Compound; Symmetry; Case; Functional; Remark; Result
SiS₂ (silicon(IV) sulfide); Pa3̄, no. 205; -; r²SCAN+D3(BJ); -; relative energy E_rel (reference: I4/mcm structure) 506.8 meV per atom
Ta₂SiSeTe; P3m1, no. 156; +2% axial strain in the [11̄00] direction; r²SCAN+D3(BJ); -; "DOS near EF (about ±0.2 eV) 0.264 states/eV per atom; E(ε) − E(0) 3.570 meV per atom; uniaxial tensile stress (negative in compression) 2.677 GPa"
Ta₃NbW₂Co₂; Pmm2, no. 25; in the Ta₃NbW₂Ru₂ lattice; hybrid DFT (HSE06); -; "DOS near EF (about ±0.2 eV) 0.540 states/eV per atom; spin polarisation of the electronic states near the Fermi level 53.60 %; largest atomic spin magnetic moment 1.878 μB"
Ca₃GeO₅; P4̄3m, no. 215; biaxially strained by -1% in the (001) plane; HSEsol; -; calculated smallest direct gap 4.050 eV
GeSe₂ (germanium(IV) selenide); Pa3̄, no. 205; -; vdW-DF3-opt1; -; "DOS near EF (about ±0.4 eV) 0.368 states/eV per atom; relative energy E_rel (reference: P41212 structure) 52.24 meV per atom"
Ga₆As₃P₂Sb; Cm, no. 8; -; DFT (PBEsol); -; "onset of the high-absorption region (α ≥ 10/μm) 1.396 eV; reflectance R at λ = 589 nm 44.23 %; n at 589 nm 4.447; extinction coefficient at 589 nm 1.492; n at 193 nm 1.027; extinction coefficient at 193 nm 2.491"
CsRuO₃; R3̄m, no. 166; -; DFT (r2SCAN); -; volume 17.2 Å³/atom
Mg₇Sn; P6̄m2, no. 187; -; DFT (r2SCAN); -; incompressibility 43 GPa
PbHgS₂; P4/mmm, no. 123; -; DFT (r2SCAN); -; volume 23.7 Å³/atom
Cs₂PdHg₂Cl₈; C2/m, no. 12; -; hybrid DFT (HSE06); -; volume 33.0 Å³/atom
TiPt₃S₃Te₄Se; Cm, no. 8; biaxially strained by +1.6% in the (100) plane; r²SCAN+D3(BJ); -; "longest S–X distance (X = first-shell neighbor) 2.456 Å; strain along the (100) plane normal -2.316 %"
Au₃Ni₅; I4̄m2, no. 119; spin-paired calculation; r²SCAN+rVV10; -; volume 12.9 Å³/atom
KNaBeGeCl₆; R3, no. 146; +2% (0001) biaxial strain, out-of-plane dimension fixed; hybrid DFT (HSE06); -; "average nearest-neighbor distance 2.326 Å; d_min(Na–first shell) 2.916 Å; longest Na–X distance (X = first-shell neighbor) 3.004 Å"
KNbS₂; P6̄m2, no. 187; -; hybrid DFT (HSE06); -; formation energy from the elements -1.34 eV/atom
C₄H₉Cl₂F₃O₃PSeSb; P2₁/c, no. 14; in the C₄H₉Cl₂F₃O₃PSSb lattice; r²SCAN+D3(BJ); doubtful: two programs disagree under rVV10; calculated bandgap energy 3.70 eV
cubic Heusler Mn₃Ge; Fm3̄m, no. 225; -; RPA@PBEsol; doubtful: it includes the strain energy of another functional's geometry; formation energy from the elements -0.18 eV/atom